Simulation summary

## Ca3Al8 (space group Immm, #71)
r²SCAN results
permittivity at 633 nm (ε1): -0.55
permittivity at 633 nm (ε2): 23

## TaNbNi (space group Ima2)
r²SCAN results
width of hyperbolic range: 0.00 eV
mean interband ε2 from 800 to 2500 nm: 55

## K3MnH5 (space group I4/mcm, #140)
r²SCAN results
calculated band gap: 3.00 eV

## SrAgSnTe3 (space group P21/m, #11)
r²SCAN+rVV10 results
states at Fermi level with spin-orbit coupling: 0.50 per eV per atom

## Pd3Au4Zn (space group C2/m)
r²SCAN results
mean Bader basin volume (Pd): 15.7 Å³
mean Bader basin volume (Au): 17.3 Å³
mean Bader basin volume (Zn): 11.8 Å³

## Cs4Tc6S13 (space group C2/c, #15)
r²SCAN+rVV10 shifted to the HSE06 gap results
refractive index at 589 nm (along b): 3.37
refractive index at 589 nm (at 49° from c): 3.49
refractive index at 589 nm (at 39° from a): 3.78

## Ba6InAl (space group I4/mmm)
r²SCAN results
plasma frequency: 1.52 eV
rms Fermi velocity: 2.67 ×10⁵ m/s
resistivity times mean free path: 66.0 ×10⁻¹⁶ Ω m²
lowest plasma frequency: 0.74 eV
highest plasma frequency: 1.79 eV
resistivity times mean free path along best axis: 50.3 ×10⁻¹⁶ Ω m²

## vacancy-ordered double perovskite Rb2PtI6
r²SCAN+rVV10 results
field gradient Vzz (Rb): 0.00 ×10²¹ V/m²
field gradient Vzz (Pt): 0.00 ×10²¹ V/m²
field gradient Vzz (I): 80.9 ×10²¹ V/m²
field gradient's asymmetry (I): 0.00
quadrupole coupling size (I): 1346 MHz
highest NQR line (I): 404 MHz

## SrBi2S4 (space group R-3m, #166)
r²SCAN+rVV10 shifted to the HSE06 gap results
calculated onset above band gap: 0.40 eV
onset of direct absorption at 10 per μm: 2.83 eV
direct absorption at 589 nm: 0.60 per μm
efficiency of an ideal solar cell 0.5 μm thick by direct absorption: 15.9 %

## Rh3Bi2S2 (space group R-3m)
r²SCAN results
electrons per atom (filled shells, Rh 4d): 8.3
band centre from the Fermi level (filled shells, Rh 4d): -2.74 eV
electrons per atom (filled shells, Bi 6s): 1.8
band centre from the Fermi level (filled shells, Bi 6s): -11.34 eV
electrons per atom (filled shells, Bi 6p): 2.8
band centre from the Fermi level (filled shells, Bi 6p): -3.98 eV

## TaMoC (space group P4/nmm, #129)
r²SCAN results
shear modulus: 162 GPa
Young's modulus: 409 GPa
Poisson ratio: 0.27
density: 12.4 g/cm³
hydrostatic bulk modulus: 291 GPa
universal anisotropy index: 0.20

## NaScIn2Br6 (space group R3, #146)
r²SCAN+rVV10 results
electron mass (in the ab plane): 5.3 m_e
electron mass (along c): 3.3 m_e

## LaNi4Sn2 (space group I4/mcm, #140)
r²SCAN results
formation energy: -0.40 eV per atom

## HfMnCo4 (space group F-43m, #216)
r²SCAN with spin–orbit coupling results
spin magnetisation: 1.44 T

## U(C2O4)2·2H2O (space group C2/c, #15)
r²SCAN+rVV10 results
hole mass (at 3° from c): 20 m_e

## KTl2NpF8 (space group I-4m2, #119)
r²SCAN+U results
calculated least direct gap: 0.94 eV
calculated band gap with spin-orbit coupling: 0.82 eV